Simulation summary

Ge5P12Te5 (No. 6) was studied in DFT-HSE06, where its calculated band gap equals 0.0 eV.
Within r²SCAN+rVV10, Pt4Ge3Sb2Te3 (No. 1) is found to have a magnetic moment per atom of 0.0 μB per atom.
OsSi2S2 (P21/c) was studied in DFT-r2SCAN, where its volume per atom equals 16 Å³/atom.
Within Boltzmann equation in r²SCAN+U, NiSiO3 (No. 148) (temperature: 300) (remark: without scattering by spins) is found to have an average lattice thermal conductivity at room temperature (r2SCAN+U) of 23.3 W/(m K), a κ_lat along the lowest-conductivity axis (T = 300 K, BTE, r²SCAN+U) of 21.37 W/(m K) and a ratio of maximum to minimum directional lattice thermal conductivity at room temperature from the Boltzmann transport equation with r2SCAN+U of 1.13.